{"formula": "mullite-type SmMn2O5", "xc": "r2SCAN+U", "hole effective mass along the a axis [mₑ]": 4.4, "c-axis hole effective mass [mₑ]": 4.5}
{"formula": "hexagonal Y2AsTe", "sg": "P63/mmc, no. 194", "xc": "r2SCAN+rVV10", "volume [Å³ per atom]": 27}
{"formula": "rhombohedral Ni2HfGeO6", "sg": "R3, no. 146", "xc": "r2SCAN+U", "shear modulus μ [GPa]": 104, "E [GPa]": 270, "Poisson ratio": 0.29, "D_calc [g/cm³]": 7.47, "incompressibility K [GPa]": 215, "AU": 0.09}
{"formula": "monoclinic Y6Bi3As2Te", "sg": "C2/m, no. 12", "xc": "r2SCAN+rVV10", "46 component of the elastic stiffness tensor in Voigt notation [GPa]": -9.6}
{"formula": "trigonal InCrWO6", "sg": "P-31c, no. 163", "xc": "hybrid DFT (HSE06)", "max abs(m) in Cr atomic spheres [μB]": 2.44}
{"formula": "orthorhombic V(CN2)F", "sg": "Cmcm, no. 63", "xc": "r2SCAN+rVV10", "highest spin moment in any atom-centred sphere [μB]": 1.50}
{"formula": "PaPd6Cu", "sg": "P4/mmm", "xc": "DFT (r2SCAN)", "plasma frequency ωp [eV]": 3.47, "square root of the mean-square Fermi velocity [×10⁵ m/s]": 5.16, "product of resistivity and mean free path [×10⁻¹⁶ Ω m²]": 23.2, "lowest Drude plasma frequency [eV]": 3.27, "ωp,max [eV]": 3.57, "resistivity–mean free path product along the best axis [×10⁻¹⁶ Ω m²]": 22.0}
{"formula": "monoclinic C13H12O5", "sg": "P21, no. 4", "xc": "r2SCAN+rVV10", "energy separation between the two highest valence bands [eV]": 0.00}
{"formula": "monoclinic In2ClF", "sg": "P21/m, no. 11", "xc": "r2SCAN+rVV10", "per-atom electron population of the occupied In(5s) states": 1.6, "indium 5s band centre (filled states only, valence band top at zero) [eV]": -3.91, "per-atom electron population of the occupied In(5p) states": 0.9, "indium 5p band centre (filled states only, valence band top at zero) [eV]": -4.70, "per-atom electron population of the occupied Cl(3p) states": 5.4, "chlorine 3p band centre (filled states only, valence band top at zero) [eV]": -4.70}
{"formula": "monoclinic MgTa5C6", "sg": "C2/m, no. 12", "xc": "DFT (r2SCAN)", "wavelength of the reflectance dip [nm]": 400, "reflectance at the dip [%]": 32}
{"formula": "monoclinic Fr3Rb2Br5", "sg": "C2/m, no. 12", "xc": "r2SCAN+rVV10", "average Bader volume of Fr [Å3]": 45.7, "average Bader volume of Rb [Å3]": 30.5, "average Bader volume of Br [Å3]": 48.6}
{"formula": "monoclinic Na3MnPu2Te6", "sg": "C2/m, no. 12", "xc": "hybrid DFT (HSE06)", "calculated band gap in one spin channel [eV]": 2.50}
{"formula": "monoclinic Rb2PdHBr6", "sg": "C2/m, no. 12", "xc": "r2SCAN+rVV10", "absolute value of eQV_zz/h at the hydrogen nucleus [MHz]": 0.058, "maximum hydrogen nuclear quadrupole resonance (NQR) frequency [MHz]": 0.044}
{"formula": "orthorhombic BaPd2Zn3", "sg": "Cmcm, no. 63", "xc": "DFT (r2SCAN)", "shear modulus μ [GPa]": 24.1, "E [GPa]": 65.5, "Poisson ratio": 0.36, "D_calc [g/cm³]": 7.59, "incompressibility K [GPa]": 74.6, "AU": 0.73}
{"formula": "η-Ti4Fe2O", "xc": "DFT (r2SCAN)", "electric field gradient Vzz at Fe [×10²¹ V/m²]": -0.92, "η of the EFG at Fe": 0.00, "electric field gradient Vzz at O [×10²¹ V/m²]": -0.11, "η of the EFG at O": 0.00, "absolute value of eQV_zz/h at the oxygen nucleus [MHz]": 0.068, "maximum oxygen nuclear quadrupole resonance (NQR) frequency [MHz]": 0.020}
{"formula": "orthorhombic La2RhIrGe2", "sg": "Pmc21, no. 26", "xc": "DFT (r2SCAN)", "plasma frequency ωp [eV]": 2.93, "square root of the mean-square Fermi velocity [×10⁵ m/s]": 3.72, "product of resistivity and mean free path [×10⁻¹⁶ Ω m²]": 23.3, "lowest Drude plasma frequency [eV]": 2.65, "ωp,max [eV]": 3.31, "resistivity–mean free path product along the best axis [×10⁻¹⁶ Ω m²]": 19.6}